DFT results

| Compound | Space group | Case | Method | Remark | Result |
|---|---|---|---|---|---|
| sodium thorium antimonide (Na2ThSb2) | P-3m1 | - | DD-r2SCANH | - | calculated minimum vertical band gap 1.876 eV |
| Cu2CdSiS2Te2 | Fmm2 | - | PET-OMAD-S (machine-learned potential) | - | bulk elastic modulus 64 GPa |
| sodium lithium tantalum oxide (NaLi2Ta3O6) | Cm | - | DFT (r2SCAN) | - | mean Ta-site bond distance (CN = 6) 2.142 angstrom |
| Y6BiO12 | R-3 | -2.4% uniaxial strain along [0001] | DFT (LDA) | - | DOS near E_F (about ±0.4 eV) 0.575 states/eV per atom |
| RbCuSeTe2 | C2/c | - | MACE-MPA-0 (machine-learned potential) | - | minimum optical phonon frequency ω_min at the Γ point (imaginary modes negative) 34.15 1/cm |
| Zr3CoPtNiAl3 | P-6 | - | hybrid DFT (HSE06) | - | calculated VBM–CBM gap 0.0 eV |
| Ga2AlBSb4 | R3m | - | DFT (r2SCAN) | - | DOS near E_F (about ±0.2 eV) 0.030 states/eV per atom |
| NbRu3 | P63/mmc | - | DFT (r2SCAN) | - | minimum optical phonon frequency ω_min at the Γ point (imaginary modes negative) -82.25 1/cm |
| V2Ir3Mg | P4/mmm | - | SevenNet-l3i5 (machine-learned potential) | without LO-TO splitting | highest Γ-point phonon frequency 289 1/cm |
| CaV2O6 (calcium metavanadate) | C2/m | - | DFT (PBEsol) | - | VRH shear modulus G 26.85 GPa; Young's modulus (Voigt–Reuss–Hill average) 61.15 GPa; VRH Poisson's ratio 0.139; longitudinal wave speed c_L in a polycrystal 4.603 km s⁻¹; shear sound speed (polycrystalline) 2.981 km s⁻¹; elastic Debye temperature θ_D 399.0 K |
| intermetallic VPdGa | P-62m | - | PBEsol+DMFT | - | largest local d moment surviving at long times in the paramagnet 1.670 μ_B; largest instantaneous d-shell magnetic moment 2.477 μ_B; mass enhancement m*/m 2.678 |
| intermetallic AuInSn | F-43m | - | DFT (PBEsol) | - | DOS near E_F (about ±0.2 eV) 0.345 states/eV per atom; average electron speed at the Fermi level 10.67 10⁵ m/s; VRH shear modulus G 16.93 GPa; Young's modulus (Voigt–Reuss–Hill average) 47.23 GPa; C11 99.58 GPa; C12 62.77 GPa |
| A15 Ti3Pd | - | - | DFT (PBEsol) | - | DOS near E_F (about ±0.2 eV) 1.331 states/eV per atom; VRH shear modulus G 49.49 GPa; Young's modulus (Voigt–Reuss–Hill average) 133.8 GPa; C11 237.0 GPa; C12 107.6 GPa; C44 41.33 GPa |
| strontium zinc copper oxide (Sr2ZnCuO4) | Amm2 | - | HISS | - | maximum site-projected spin moment 0.772 μ_B; mixing enthalpy with respect to Cmcm SrZnO2 and Cmcm SrCuO2 -4.534 meV/atom |
| ScGaAlN3 | I4mm | - | DFT (PBEsol) | - | C13 159.5 GPa; C33 377.4 GPa; C44 196.2 GPa; VRH Poisson's ratio 0.216; longitudinal wave speed c_L in a polycrystal 9.107 km s⁻¹; shear sound speed (polycrystalline) 5.484 km s⁻¹ |
| TbSF | P4/nmm | - | PBEsol+U | - | maximum site-projected spin moment 5.939 μ_B |
| ordered Sn0.5Ge0.5S2 | I-4 | (100)-plane biaxial strain: +4.5%, cell clamped out of plane | PET-OMAD-S (machine-learned potential) | - | elastic strain energy 13.74 meV/atom; avg. in-plane stress (+ = tension) 1.741 GPa |
| Be3ZnS2Se2 | R3m | -3% biaxial strain in the (0001) plane | PET-OMAD-S (machine-learned potential) | - | average volume per atom 16 Å3/atom |
| ordered Mg0.5Zn0.5Se | I-42d | - | DFT (PBEsol) | - | total (electronic + ionic) dielectric constant 9 |
| intermetallic Nb2TaMo | C2/m | - | PET-MAD-S 1.6 (machine-learned potential) | - | average volume per atom 17 Å3/atom |
| ZrTiS2Se2 | P3m1 | - | r2SCAN-L | doubtful: it includes the strain energy of another functional's geometry | E_form -1.5 eV/atom |
| In4BiSb2Se | I-42m | - | DFT (PBEsol) | - | DOS near E_F (about ±0.2 eV) 0.261 states/eV per atom |
| Au2MgSiSe2Te2 | C2 | - | PBEsol+D3 | - | calculated minimum vertical band gap 1.626 eV |
| intermetallic Ta2CrCo3 | R-3m | - | DFT (PBEsol) | - | C33 489.2 GPa; C44 113.2 GPa; ω_max(Γ) of the simulation cell 357.2 1/cm; VRH Poisson's ratio 0.285; longitudinal wave speed c_L in a polycrystal 5.894 km s⁻¹; shear sound speed (polycrystalline) 3.232 km s⁻¹ |